{"compound": "Rb2KTa3O9", "space_group": "#156", "method": "r2SCAN", "average electronic part of the relative permittivity": 4.835, "n_avg (long-wavelength limit, mean over directions)": 2.199, "birefringence Δn (ne − no)": -0.034}
{"compound": "Pb3S2Se", "space_group": "#11", "method": "r2SCAN", "cell parameter a [angstrom]": 6.058, "cell length b [angstrom]": 6.057, "length of lattice vector c [angstrom]": 9.538, "mass per unit volume [g/cm3]": 7.653, "mean nearest-neighbour distance [angstrom]": 2.973, "β angle of the conventional unit cell [°]": 108.5}
{"compound": "PaCl4(110) surface", "space_group": "#141", "system": "11.7-Å-thick slab", "method": "HISS", "calculated band gap [eV]": 3.25}
{"compound": "Ca3Hg2As2P2", "space_group": "#8", "method": "HSE06", "ΔE_mix vs. C2/m Ca3Hg2As4 and C2/m Ca3Hg2P4 [meV per atom]": 8.166}
{"compound": "Cd7ZnS8", "space_group": "#38", "system": "N substituting for S (NS) (site 1 of 6), 1 out of 16", "method": "PBEsol", "calculated maximum gap around the Fermi energy [eV]": 0.945, "calculated occupied-unoccupied gap [eV]": 0.000}
{"compound": "In3Ga2P5", "space_group": "#44", "system": "neutral Ga antisite on the P site (GaP) (site 1 of 3), pure-element reservoirs, 30-atom supercell", "method": "MACE-MPA-0 (machine-learned potential)", "E_f [eV]": 1.28}
{"compound": "InGa4AlP6", "space_group": "Pmm2", "system": "Si substituting for Ga (site 2 of 4), 1 in 8", "method": "BLYP+D3", "remark": "doubtful: it includes the strain energy of another functional's geometry", "energy of substitution [eV]": 1.40}
{"compound": "MgSnO2", "space_group": "#39", "system": "neutral Sn vacancy (VSn), pure-element reservoirs, 32-atom supercell", "method": "LDA", "remark": "doubtful: it includes the strain energy of another functional's geometry", "E_f [eV]": 1.12}
{"compound": "Zr5Pt", "space_group": "#65", "method": "EAM (force field)", "remark": "doubtful: it relaxed to a cell whose proportions differ from the given one's by over 8%", "compression modulus [GPa]": 112}
{"compound": "RbGeSbBr6", "space_group": "#149", "method": "HLE16", "electron band mass [m₀]": 1.31}
{"compound": "LiRaAgAs2(100) surface", "space_group": "#119", "system": "6.9-Å-thick slab", "method": "PBEsol", "WF [eV]": 2.76}
{"compound": "LaAlSi2(11-20) surface", "space_group": "#164", "system": "6.2-Å-thick slab", "method": "rev-vdW-DF2", "remark": "doubtful: it includes the strain energy of another functional's geometry", "γ_surf [J/m2]": 1.07}